First-principles data

Al on Si's site next to interstitial K in α-quartz SiO2 (P3221) (in its lowest form at each charge) was studied in r2SCAN (remark: depends on the cell's size; not checked against measurements), where its relaxation volume in charge state +1 with the Fermi level at the valence band maximum equals 42.3 Å³ and its charge-state +1 relaxation volume, Fermi level pinned to the conduction band edge equals 57.2 Å³. Within r2SCAN, interstitial He (He(i)) in NiAl (nickel monoaluminide) (Pm-3m) (additional low-energy He_i geometry, neighbours Ni ×2 and Al ×4, nearest pristine-lattice Ni site at 1.43 Å) (remark: rough, from a coarse k-mesh) is found to have a trace of the relaxation volume tensor of 9.7 Å³. Cu on Ta's site next to a vacancy of Ta in rock-salt TaC (Fm-3m) (in the lowest form on its migration path) was studied in PBEsol (remark: a rival form or path lies close; not checked against measurements), where its trace of the relaxation volume tensor equals -3.5 Å³. An Al substitutional on Si paired with interstitial O (Al(Si)–O(i)) in 4H-silicon carbide (P6_3mc) (energetically preferred configuration in each charge state) was studied in HSE06 (remark: not checked against measurements), where its relaxation volume in charge state -1 with the Fermi level at the valence band maximum equals 13.7 Å³, its charge-state -1 relaxation volume, Fermi level pinned to the conduction band edge equals 13.4 Å³, its dE_f/dε_∥ ((001) biaxial strain, tension positive, charge state -1, E_F = E_VBM) equals -439 meV/%, its strain derivative of the defect formation energy for uniaxial stress along [100] (tensile strain positive), charge state -1, E_F at the VBM, minimum over defect orientations equals -243 meV/% and its strain coefficient of the formation energy (tension positive) for uniaxial loading along [100] with free lateral relaxation, most positive over orientations, charge -1, Fermi level at E_V equals -35 meV/%. Within r2SCAN, interstitial S (S(i)) in CuAu-I ordered InGaAs2 (P-4m2) (chemically ordered alloy, most stable configuration on the diffusion path) (remark: a rival form or path lies close; not checked against measurements) is found to have a V_rel (q = 0) of 21.9 Å³. Interstitial N paired with a vacancy on the Al sublattice (N(i)–V(Al)) in ZrAl (Cmcm) (in a hole beside the vacant site) was studied in r2SCAN, where its defect relaxation volume (192-site supercell) equals -3.5 Å³, its minimum interatomic distance between the defect atom and Al equals 2.08 angstrom and its offset of the N atom from the centre of the vacant lattice site equals 2.17 angstrom. Within HSE06, substitutional Ga paired with substitutional P (Ga(Ge)–P(Ge)) in diamond-cubic germanium (Fd-3m) (energetically preferred configuration in each charge state) is found to have a V_rel (q = 0) of -4.3 Å³, a formation energy sensitivity to equibiaxial tensile strain in the (001) plane for the defect with charge 0, ∂E_form/∂ε of 25 meV/% and a strain derivative of the defect formation energy under uniaxial tension along [110], charge state 0 of 12 meV/%. Cu on Ga's site next to Ga on As's site in zinc-blende GaAs (F-43m) (in its lowest form at each charge) was studied in DD-r2SCAN, where its relaxation volume in charge state -1 with the Fermi level at the valence band maximum equals -1.8 Å³, its charge-state -1 relaxation volume, Fermi level pinned to the conduction band edge equals -20.1 Å³, its minimum dE_f/dε over defect orientations for biaxial tensile strain in the (001) plane, q = -1, E_F at the VBM equals -16 meV/%, its max. slope of formation energy vs. (001) biaxial tensile strain across orientational variants of the defect, q = -1, E_F = VBM equals 23 meV/%, its strain derivative of the defect formation energy for uniaxial stress along [110] (tensile strain positive), charge state -1, E_F at the VBM, minimum over defect orientations equals -67 meV/% and its strain coefficient of the formation energy (tension positive) for uniaxial loading along [110] with free lateral relaxation, most positive over orientations, charge -1, Fermi level at E_V equals 52 meV/%. Within HSEsol, a B substitutional on Si paired with a P substitutional on Si (B(Si)–P(Si)) in HfSiO4 (hafnium orthosilicate) (I4_1/amd) (energetically preferred configuration in each charge state) (remark: the pair may not be bound; not checked against measurements) is found to have a relaxation volume in charge state -2 with the Fermi level at the valence band maximum of -1.4 Å³, a charge-state -2 relaxation volume, Fermi level pinned to the conduction band edge of -8.6 Å³, a dE_f/dε_∥ ((001) biaxial strain, tension positive, charge state -2, E_F = E_VBM) of 64 meV/%, a strain derivative of the defect formation energy for uniaxial stress along [100] (tensile strain positive), charge state -2, E_F at the VBM, minimum over defect orientations of 25 meV/% and a strain coefficient of the formation energy (tension positive) for uniaxial loading along [100] with free lateral relaxation, most positive over orientations, charge -2, Fermi level at E_V of 35 meV/%. La on Zr's site next to Ti on Hf's site in HfZrO4 (Pc) (an ordered alloy, in its lowest form at each charge) was studied in r2SCAN (remark: not checked against measurements), where its relaxation volume in charge state -2 with the Fermi level at the valence band maximum equals 13.1 Å³ and its charge-state -2 relaxation volume, Fermi level pinned to the conduction band edge equals 8.9 Å³. Vanadium (V, which isn't a vacancy) on Ta's site next to a vacancy of Ta in θ-TaN (P-6m2) (in the lowest form on its migration path) was studied in RPBE (remark: not checked against measurements), where its trace of the relaxation volume tensor equals -7.0 Å³, its solute local moment equals 0.7 μ_B and its defect-induced change in total magnetic moment equals 1.3 μ_B. An Al substitutional on Mg paired with a B substitutional on Mg (Al(Mg)–B(Mg)) in periclase (magnesia) (energetically preferred configuration in each charge state) was studied in HSE06 (remark: not checked against measurements), where its relaxation volume in charge state +2 with the Fermi level at the valence band maximum equals 0.0 Å³, its charge-state +2 relaxation volume, Fermi level pinned to the conduction band edge equals 20.6 Å³, its minimum dE_f/dε over defect orientations for biaxial tensile strain in the (001) plane, q = +2, E_F at the VBM equals -6 meV/%, its max. slope of formation energy vs. (001) biaxial tensile strain across orientational variants of the defect, q = +2, E_F = VBM equals 12 meV/%, its strain derivative of the defect formation energy for uniaxial stress along [110] (tensile strain positive), charge state +2, E_F at the VBM, minimum over defect orientations equals -29 meV/% and its strain coefficient of the formation energy (tension positive) for uniaxial loading along [110] with free lateral relaxation, most positive over orientations, charge +2, Fermi level at E_V equals 40 meV/%. Within DD-r2SCAN, a Hg substitutional on Ge (Hg(Ge)) in rutile germanium oxide (P4_2/mnm) (energetically preferred configuration in each charge state) (remark: not checked against measurements) is found to have a V_rel (q = 0) of 11.0 Å³. Within DD-r2SCAN, a Pd substitutional on Ga (Pd(Ga)) in zinc-blende gallium(III) phosphide (F-43m) (energetically preferred configuration in each charge state) (remark: the spin is unsure; not checked against measurements) is found to have a V_rel (q = 0) of -0.5 Å³, a formation energy sensitivity to equibiaxial tensile strain in the (001) plane for the defect with charge 0, ∂E_form/∂ε of 3 meV/% and a strain derivative of the defect formation energy under uniaxial tension along [110], charge state 0 of 2 meV/%. A Re substitutional on Zn (Re(Zn)) in wurtzite zinc(II) oxide (energetically preferred configuration in each charge state) was studied in HSE06 (remark: not checked against measurements), where its relaxation volume in charge state +3 with the Fermi level at the valence band maximum equals 18.1 Å³, its charge-state +3 relaxation volume, Fermi level pinned to the conduction band edge equals 25.9 Å³, its dE_f/dε_∥ ((001) biaxial strain, tension positive, charge state +3, E_F = E_VBM) equals -264 meV/% and its strain derivative of the defect formation energy under uniaxial tension along [100], charge state +3, Fermi level at the VBM equals -74 meV/%. Within r2SCAN, S on O's site next to Zr on Hf's site in monoclinic HfO2 (P21/c) (in its lowest form at each charge) (remark: not checked against measurements) is found to have a relaxation volume in charge state -1 with the Fermi level at the valence band maximum of 7.4 Å³ and a charge-state -1 relaxation volume, Fermi level pinned to the conduction band edge of 6.5 Å³.